DFT results

DFT-PBEsol predicts that tetragonal MoGeSi(110) surface [I4mm, No. 107] (4.6 Å thin film) has a surface energy per unit area of 2.10 J/m^2. DFT-PBEsol gives the (11-20) surface of AgIn [P-6m2] (9.5 Å film) a surface energy per unit area of 0.55 J/m^2. DFT-PBE predicts that tetragonal GeC$_{3}$ [P$\bar{4}$m2, No. 115] has a ρ of 5.180 g/cm^3, a mean NN distance of 1.729 Å, a mean separation ⟨d⟩ between germanium and its 4 closest neighbors of 1.914 Å and a mean separation ⟨d⟩ between carbon and its 4 closest neighbors of 1.749 Å. WC predicts that Sb$_{\mathrm{Te}}$ (site 2 of 3) in trigonal ordered CdSe$_{0.25}$Te$_{0.75}$ [P3m1, No. 156] (dopant: Sb, 8.33%) (remark: doubtful: the moment doesn't fit the electron count, so bands are partly filled on this k-mesh) has a computed electronic gap between occupied and empty levels of 0.000 eV. DFT (r2SCAN) predicts that the (100) surface of orthorhombic NiGe [Pnma] (8.0 Å film) has a workfunction of 4.77 eV. DFT (LDA) gives rhombohedral ScBi$_{2}$FeO$_{6}$ [R3, No. 146] (remark: not the ground state) a maximum local spin moment of 4.086 Bohr magnetons. DFT-PBEsol predicts that orthorhombic NbWMo(010) surface [Fmm2, No. 42] (11.3 Å thin film) has a workfunction of 4.66 eV. DFT-PBEsol predicts that orthorhombic ScNbGa$_{2}$Sb$_{2}$(010) surface [Amm2, No. 38] (3.9 Å thin film) has a surface energy per unit area of 1.24 J/m^2. optB88-vdW predicts that W$_{\mathrm{Hf}}$ in trigonal HfTa$_{2}$C$_{3}$ [P$\bar{3}$m1, No. 164] (substituted fraction x = 1/4) (remark: doubtful: it includes the strain energy of another functional's geometry) has a substitution energy E$_{sub}$ of 2.65 eV. DFT-PBE gives rhombohedral VAlO$_{3}$(0001) surface [R$\bar{3}$, No. 148] (13.6 Å thin film) (remark: doubtful: it includes the strain energy of another functional's geometry) a surface energy per unit area of 1.64 J/m^2. PET-OMAD-S (machine-learned potential) gives In substituting for Al in AgCuNiAl [F-43m] (1 in 8) a substitution energy E$_{sub}$ of 0.88 eV. DFT-PBE gives a (010) film of IrNiSi2 (about 12 Å thick (on the ordered crystal's own axes), with Co for the outermost Ir) a workfunction of 4.35 eV.